First-principles data

zinc-blende GaP, V_{Ga}–N_{P}, charge -2, spin 1/2, about C1 symmetry, nucleus: Ga with 4 P at 2.37 to 2.41 Å, 5.58 Å from the atom with the most spin by hybrid DFT (HSE06) (remark: the isotropic part lacks core polarization) -> isotropic ⁶⁹Ga hyperfine coupling a 42.8 MHz, axial ⁶⁹Ga hyperfine coupling b (A∥ = a + 2b) 8.95 MHz